Computed values

Within GGA-PBEsol, P substituting for Si at the coincidence interface of tetragonal WSi$_2$(110) with Ta-terminated WC-type TaN(0001) (areal solute density 1/0.71 nm⁻², commensurate 4:9 surface cells, θ = 0.2°, ε(TaN) = 3.1%, 2.3%) (remark: not checked against measurements; an idealized interface, with no sites tried inside the TaN) is found to have a segregation energy from a substitutional site in bulk WSi2 (negative if bound) (most stable site) of -0.59 eV.

Within r²SCAN, Al substituting for W at the (112)[1-10] symmetric tilt grain boundary in C11b WSi2 (one solute atom per 0.82 nm²) (remark: not checked against measurements) is found to have a segregation energy from a substitutional site in bulk WSi2 (negative if bound) (most stable site) of -1.36 eV.